- K2PbCl4 (space group Pbam): r2SCAN+rVV10 m_e* 0.84 m₀
- Ni2TiS3 (space group P21/m): r2SCAN+rVV10 atomic volume 17 Å³ per atom
- Zr6AuAl (space group P4/mmm): r2SCAN mean Bader basin volume V_Bader of Zr 18.9 Å^3, mean Bader basin volume V_Bader of Au 29.6 Å^3, mean Bader basin volume V_Bader of Al 24.2 Å^3
- Sc2Se3 (space group P21/m): r2SCAN+rVV10 atomic volume 24 Å³ per atom